Calculations on a (001) slab of NbTaSc2Ge2 (P-4m2, #115) (7.4 Å thin film) with r²SCAN yield an average nearest-neighbor distance ⟨d_NN⟩ of 2.796 Å, a slab thickness between the outermost nuclei of 4.954 Å and a minimum interatomic distance of 2.774 Å.

With PBEsol, we obtain for a (110) slab of PdIrLa2 (P4/mmm, #123) (10.1 Å thin film) a calculated band gap of 0.00 eV.

Calculations on Rh substituting for Co in Cu3Co2Hf3 (P31m, #157) (1 in every 6 substituted) with r²SCAN yield a cell parameter a of 6.670 Å, a unit-cell edge length c of 3.206 Å, an average of the 9 shortest interatomic distances from the doping site of 2.670 Å and a relative change in volume per atom of 1.563 %.

With PBEsol, we obtain for a slab cut parallel to the (11-20) plane of InZnMg (~9 Å thick, outermost In replaced by Tl) an average nearest-neighbor distance ⟨d_NN⟩ of 2.833 Å, an out-of-plane distance between the outermost atoms of 8.371 Å and a nearest-neighbour distance from a substitution site to the rest of the slab of 2.872 Å.

Calculations on the (100) surface of InAlSe2 (C2/c) (12.0 Å film) with LDA yield a valence band maximum below the vacuum level of 5.52 eV.

Calculations on Ge substituting for O (2-fold site) in palmierite-type Ba3Nb2O8 (R-3m) (1 in 32) with HSE06 yield a cell parameter a of 6.117 Å, a unit-cell edge length c of 21.61 Å, a mean distance between the dopant and the closest atom of 2.508 Å and a relative change in volume per atom of 2.619 %.

With HSE06, we obtain for a (0001) slab of AlAg6 (R-3, #148) (11.6 Å thin film) a DOS near E_F (about ±0.2 eV) of 0.299 states/eV per atom.

Calculations on a neutral interstitial O atom in Rh3Nb2Ta (P4/mmm, #123) (24-site supercell) with HSE06 yield a DOS near E_F (about ±0.4 eV) of 0.575 states/eV per atom.

With LDA, we obtain for Pt substituting for Fe (site 2 of 3) in Fe3Ti2Ge2 (R3m, #160) (1 in every 12 substituted) a DOS near E_F (about ±0.4 eV) of 0.893 states/eV per atom, a spin polarisation in the vicinity of the Fermi level of -30.14 %, a net spin magnetisation per cell of 4.198 μ_B and a maximum site-projected spin moment of 0.937 μ_B.

With r²SCAN, we obtain for W substituting for Hf in MoHfGe (P31m, #157) (1 in every 9 substituted) a substitution energy of 1.72 eV.

With HSE06, we obtain for the neutral Ta vacancy in WTaCN (P-6m2, #187) (32-site supercell) a DOS near E_F (about ±0.4 eV) of 0.147 states/eV per atom.

Calculations on O substituting for N in WN (Pm-3m) (1 in 12) with HSE06 yield a substitution energy of -2.11 eV.

With r²SCAN, we obtain for PdSr3Ba (I4mm, #107) an E_f of -0.30 eV atom⁻¹.

With vdW-DF3-opt2, we obtain for the (101) surface of V4WIr5 (P4/mmm) (10.8 Å film) a calculated band gap of 0.00 eV.

With HSEsol, we obtain for a (001) slab of perovskite calcium ruthenium trioxide (5.3 Å thin film) a magnetic moment per atom of 0.40 μB per atom.

Calculations on a (110) slab of Mo3Nb5 (P4/mmm, #123) (4.5 Å thin film) with PBEsol yield a DOS near E_F (about ±0.2 eV) of 1.441 states/eV per atom.